Calculated properties

orthorhombic CaNbO₃(100) surface was studied in DFT-PBEsol, where its specific surface energy equals 1.4 J m⁻².

tetragonal Sc₃AgN (I4/mcm) was studied in r2SCANh, where its net spin moment equals 0.0 μ_B/atom.

Within r2SCAN+U, orthorhombic Ni₅GeO₄(BO₃)₂ (Pmc2₁) (remark: the magnetic order is undecided) is found to have a net spin moment of 0.1 μ_B/atom.

orthorhombic gallium antimonate(010) surface (Cmmm) was studied in DFT-PBEsol, where its ionisation energy equals 7.7 eV.

Within r2SCAN+rVV10, orthorhombic Na₂CdS₂ (Ibam) is found to have a mean atomic volume of 23 Å³/atom.

In2SeS (R3m) was studied in DFT-r2SCAN, where its lightest principal electron mass equals 0.11 mₑ, its m*e along the heaviest axis equals 0.18 mₑ, its DOS effective mass of electrons mde equals 0.15 mₑ, its CB to CB+1 separation ΔE at the CBM k-point equals 1.94 eV, its minimum interband spacing to the next-higher band over near-edge electron states equals 1.84 eV and its energy of the lowest opposite-spin conduction state above the conduction band minimum equals 0.00 eV.

BaSi2-type barium digermanide was studied in DFT-HSE06, where its net spin moment equals 0.0 μ_B/atom.

Y2Ni2Cu15 (C2/m) was studied in DFT-r2SCAN, where its K0 equals 138 GPa.

monoclinic PtGe₂Si₂₁O₄₈ (C2) was studied in DFT-r2SCAN, where its ΔHf equals -2.8 eV/atom.

Within rev-vdW-DF2, orthorhombic RbInTe (Cmcm) is found to have a calculated density of 4.59 g/cm³, a ΔE vs. competing phases of 12 meV/atom and a Fermi-level density of states of 0.08 per eV per atom.

Within r2SCAN+rVV10, monoclinic Sr₃SbAs (P2₁/c) is found to have a calculated density of 4.35 g/cm³, a ΔE vs. competing phases of 34 meV/atom and an E_coh of 3.61 eV/atom.

Within DFT-r2SCAN, Mg4AuHg3 (P4/mmm) is found to have a G of 20 GPa and an E of 55 GPa.